[r2SCAN+rVV10] calcium and titanium co-doped GaN, hexagonal BN-like polymorph with planarity enforced, 16.7% and 16.7% of cation sites respectively, epitaxial constraint: wurtzite-phase (0001), biaxial strain 0%, single quasirandom configuration, Ga32Ca8Ti8N48: mean Bader charge of Ga = 1.66 e, mean Bader charge of Ca = 1.41 e, mean Bader charge of Ti = 2.04 e, mean Bader charge of N = -1.68 e
[r2SCAN+rVV10] rock salt GaN with Mg on 4.17% of the cation sites and Sn on 4.17% of the cation sites, stress-free, one quasi-random Ga44Mg2Sn2N48 cell: mean Bader charge of Ga = 1.76 e, mean Bader charge of Sn = 2.26 e, mean Bader charge of Mg = 1.72 e, mean Bader charge of N = -1.77 e